Calculated properties

C22H42Si2 (space group No. 2)
functional: r²SCAN+rVV10
electrons per atom (filled shells, Si 3p): 2.0
electrons per atom (filled shells, C 2p): 3.3
band centre from the valence band top (filled shells, C 2p): -3.97 eV
electrons per atom (filled shells, H 1s): 0.8
band centre from the valence band top (filled shells, H 1s): -4.78 eV

LaCo3Ga2 (space group No. 191)
functional: r²SCAN
electrons per atom (filled shells, La 5d): 2.4
band centre from the Fermi level (filled shells, La 5d): -2.86 eV
electrons per atom (filled shells, La 4f): 0.2
band centre from the Fermi level (filled shells, La 4f): -1.76 eV
electrons per atom (filled shells, Co 3d): 7.8
band centre from the Fermi level (filled shells, Co 3d): -2.16 eV

Fe2CrSe4 (space group No. 2)
functional: r²SCAN
electrons per atom (filled shells, Fe 3d): 6.3
band centre from the valence band top (filled shells, Fe 3d): -3.87 eV
electrons per atom (filled shells, Cr 3d): 4.7
band centre from the valence band top (filled shells, Cr 3d): -2.54 eV
electrons per atom (filled shells, Se 4p): 4.7
band centre from the valence band top (filled shells, Se 4p): -3.39 eV

BaSn3Sb2 (space group No. 12)
functional: r²SCAN+rVV10
electrons per atom (filled shells, Ba 5p): 6.0
band centre from the Fermi level (filled shells, Ba 5p): -14.26 eV
electrons per atom (filled shells, Sn 5s): 1.6
band centre from the Fermi level (filled shells, Sn 5s): -6.80 eV
electrons per atom (filled shells, Sn 5p): 2.4
band centre from the Fermi level (filled shells, Sn 5p): -3.17 eV